Computed values

- freestanding (001)-oriented HfO2 thin film 6 cation layers thick, cut from the ferroelectric orthorhombic Pca2_1 phase, polarization along c, per 26 Å² cell: 1 H2O on each side, 1 H⁺ removed from the positive side and added to the negative side: r2SCAN+rVV10 (remark: not checked against measurements) ratio of mid-film to bulk polar displacement along the bulk polar direction 109 %, absolute in-plane polar displacement of the cations with respect to the anions at mid-film 0.010 angstrom, polar displacement of cations relative to anions at the film center, toward the positive surface 0.313 angstrom
- freestanding (010)-oriented ZrO2 thin film 6 cation layers thick, cut from the ferroelectric orthorhombic Pca2_1 phase, peroxide-type oxygen adsorption on both sides, 2 O per side per 27 Å² cell, polar c-axis: r2SCAN+rVV10 (remark: not checked against measurements) ratio of mid-film to bulk polar displacement along the bulk polar direction 100 %, absolute in-plane polar displacement of the cations with respect to the anions at mid-film 0.290 angstrom, out-of-plane cation–anion polar displacement magnitude δ⊥ at the film center 0.000 angstrom
- freestanding (010)-oriented Hf0.5Zr0.5O2 thin film 6 cation layers thick, cut from the ferroelectric orthorhombic Pca2_1 phase, bare slab in a 1×2 supercell, with c as the polar axis and Hf planes alternating with Zr planes: r2SCAN+rVV10 (remark: not checked against measurements; it may have no barrier to the lower form; only metastable) ratio of mid-film to bulk polar displacement along the bulk polar direction 110 %, absolute in-plane polar displacement of the cations with respect to the anions at mid-film 0.316 angstrom, out-of-plane cation–anion polar displacement magnitude δ⊥ at the film center 0.000 angstrom
- 10-cation-layer free-standing (11-20) slab of hexagonal wurtzite ZnO (P63mc), per face and per 29 Å² cell: 1 O exchanged, each for 2 F: r2SCAN+rVV10 (remark: not checked against measurements) ratio of mid-film to bulk polar displacement along the bulk polar direction 101 %, absolute in-plane polar displacement of the cations with respect to the anions at mid-film 0.629 angstrom, out-of-plane cation–anion polar displacement magnitude δ⊥ at the film center 0.000 angstrom